According to r2SCAN meta-GGA, an In atom (with a share of the trapped electrons; neighbours O at 2.16, 2.16, 2.26, 2.37 and 2.58 Å; nearest metal In at 2.86 Å; 3.84 Å from the defect) at interstitial H (charge -1; as a hydroxyl; nearest metals In at 2.4 Å, In at 2.5 Å, In at 2.7 Å, In at 2.9 Å and In at 2.9 Å) in amorphous form of In2O3 (remark: not checked against measurements; a learned potential made the glass; it may ionize in a larger cell; metals trap two of the electrons, and in HSE06 such forms are almost never as stable as charge +1; includes a lasting rearrangement of the glass; without the cell's charged background, about 0.2 eV higher per unit of positive charge; with the core hole its sign may differ) has an In 1s BE shift (initial state only) vs. mean In BE of the defect-free film of 0.49 eV and an initial-state ΔBE(In 1s) vs. the same atom without the defect of 0.21 eV.
According to r2SCAN meta-GGA, substitutional Zr on the Sc site adjacent to a H interstitial in C-type Sc2O3 (charge 0, C1 symmetry, local vibrational mode: the highest of 3) has a proportion of the vibrational mode's kinetic energy localised on the hydrogen of the defect of 0.98 and an angle of the mode eigenvector to a ⟨111⟩ axis at the defect's hydrogen atom of 18 °.
According to r2SCAN meta-GGA, vacancy-mediated migration of Au in Al1 N1 Ti2 (space group P6_3/mmc, #194) (substitutional on the Al site, paired with V_Al) has a Bader charge on Au in the most stable configuration of -2.15 e, a local magnetic moment on Au in the most stable configuration of 0.02 μ_B, a relaxation volume Ω_rel of the lowest-energy state of 1.5 Å3, a shortest Au-Ti distance in the lowest-energy state of 2.84 angstrom and a shortest Au-Al distance in the lowest-energy state of 2.89 angstrom.
At the r2SCAN meta-GGA level, a free-standing 1.05 nm diameter [010] nanowire of Ir1 Si1 (space group Pnma, #62) (20 atoms per unit cell, composition Ir10Si10, T = 300 K, transport along the wire axis) (remark: not checked against measurements; magnetic here, unlike the bulk, perhaps spuriously; functionals differ widely on its moments; its moments gain little, and may vanish with more k-points) shows a ballistic quantum conductance at ΔEF = -0.2 eV of 5.45 G₀, a ballistic quantum conductance at ΔEF = -0.1 eV of 5.71 G₀, a ballistic quantum conductance at ΔEF = +0.1 eV of 5.92 G₀ and a ballistic quantum conductance at ΔEF = +0.2 eV of 7.61 G₀.
At the r2SCAN on PBEsol geometries level, randomly placed Nb atoms on Al sites in Al (space group Fm-3m, #225) (12.0 defects per 100 lattice sites) shows a density of states at the Fermi level of 0.42 states/(eV atom).
According to r2SCAN meta-GGA, a Ga atom (bonded to 4 O; 3.39 Å from the defect) at interstitial H (charge -1; as H on metal; nearest metals Zn at 1.7 Å, In at 2.0 Å, In at 2.8 Å, Zn at 3.1 Å and Ga at 3.4 Å) in amorphous multicomponent oxide with In, Ga and Zn cations in a mole ratio of 1:1:2 (remark: such values missed their lab check; a learned potential made the glass; usually not the lowest form at this charge; the sign means little, as η is near 1) has a ⁷¹Ga QCC (C_Q) of -10.5 MHz and an EFG tensor asymmetry of 0.99.
At the r2SCAN on r2SCAN+rVV10 geometries level, an F atom (in C5HF6O2; bonded to C, and to Y of the surface) of reacted hexafluoroacetylacetone (enol) (split into C5HF6O2 (on Y) and H (on O)) on bare (111) surface of cubic bixbyite Y2O3 (adsorption density 0.52 nm⁻²) (remark: other products may be lower) shows an atoms-in-molecules (AIM) charge on F in the ground state of -0.68 e, a F Bader charge (core-hole state, incl. hole charge) of 0.04 e and an increase in the adsorbate's Bader electron population with the core hole (an overestimate of the charge transfer) of 0.11.
At the RPBE//rev-vdW-DF2 level, the reaction Ru(C6H6)(chd)* → Ru(C6H6)* + chd* on Ru(10-15) precovered with 5.9 NH per nm² (1.69 nm² cell, chd: 1,3-cyclohexadiene) (remark: the layer rearranges into a higher form than its reference, and a lower one may exist; the barrier may be far too high, as the path may not begin at the reactant's lowest pose; the search may have missed a lower arrangement of the layer; DFT didn't follow the whole path; the reactant is unbound in this method, so this means little) shows a forward activation barrier from the adsorbed reactant of 1.36 eV.
At the r2SCAN+rVV10 level, HfO2 in the polar orthorhombic Pca2_1 structure with Sr replacing 3.12% of the cations and O vacancies on 1.56% (compensating) and 1.56% (uncompensated) of the O sites (0 GPa, Hf31SrO62 quasirandom supercell, single configuration) shows a density ρ of 10.319 g/cc and an effective polar-mode frequency of 307 cm-1.
At the r2SCAN meta-GGA level, an O atom (bonded to 1 In, 2 Ga and 1 Zn; 3.55 Å from the defect) at interstitial H (charge +1; as a hydroxyl; nearest metals Ga at 2.3 Å, Zn at 2.5 Å, In at 2.6 Å, Ga at 3.0 Å and In at 3.2 Å) in amorphous In-Ga-Zn oxide (In:Ga:Zn = 2:3:1) (remark: such values missed their lab check; a learned potential made the glass) shows a ¹⁷O NMR quadrupolar coupling parameter C_Q of 3.77 MHz and an EFG tensor asymmetry of 0.38.
According to HSE06 hybrid DFT, a substitutional Ag impurity adjacent to a H interstitial in Si (most stable configuration of each charge state) (remark: the spin is unsure; it may have changed its form) has a formation energy shift for q = 0 under -2% in-plane biaxial strain on (001), energetically preferred orientation of 43 meV and a formation energy shift for q = 0 under +2% in-plane biaxial strain on (001), energetically preferred orientation of -286 meV.
At the HSE06 ΔSCF on r2SCAN geometries level, Zn on Ga's site next to interstitial Ga in beta-Ga2O3 (space group C2/m) (charge +2, on the Ga site with 4 O at 1.84 to 1.87 Å, atom: Ga with 4 O at 1.81 to 1.94 Å, part of the defect) (remark: such values missed their lab check, which had only other elements) shows a Ga 2p BE shift referenced to the mean over Ga sites in the pristine host of 1.17 eV.
According to DFT-LDA, perovskite-type SrTiO3 in which barium replaces 6 of the strontium atoms and zirconium replaces 6 of the titanium atoms in 8 formula units (Cm structure, one quasi-random supercell, no external stress, pseudo-cubic axes a, b, c from shortest to longest) (remark: not checked against measurements) has an a of 4.074 angstrom, a lattice parameter b of 4.074 angstrom, a c-axis length of 4.089 angstrom, a formula-unit volume of 67.86 Å3, an average cation–anion–cation bond angle between linked octahedra of 167.4 ° and a maximum angular distortion of the unit cell from 90° of 0.1 °.
According to optB86b-vdW on r2SCAN geometries, a Cr interstitial in Ru1 Si1 (space group Pm-3m, #221) (remark: not checked against measurements; it pushes an atom of Si off its site) has a solution energy of Cr relative to bulk Cr of 6.35 eV.
According to harmonic transition-state theory on optB88-vdW//rev-vdW-DF2, the dissociation of adsorbed RuF5 into adsorbed RuF4 and F on the Ru-covered, Al-terminated RuAl(100) surface (22.3 Ru nm⁻²) (surface cell area 1.07 nm²) (remark: the same calculation in rev-vdW-DF2 missed its lab check on clean surfaces' barriers; the layer has a lower arrangement that the search missed; counts from the reactant's rearranged layer; the layer is metastable; may be too fast, as any rise to the separated fragments isn't counted; further bonds break past the saddle) has a common logarithm of the reaction probability per molecule striking the surface from the gas at 300 °C of 0.0.
According to r2SCAN meta-GGA, Si (Fd-3m) with Be on 3.12% of the Si sites (1.5×10²¹ cm⁻³) (periodic array of neutral dopants, at the undoped r2SCAN lattice, no spin-orbit coupling) (remark: not checked against measurements; the Fermi level is uncertain) has a valence band maximum relative to the Fermi level of 0.653 eV and a depth of EF below the CB edge of 1.290 eV.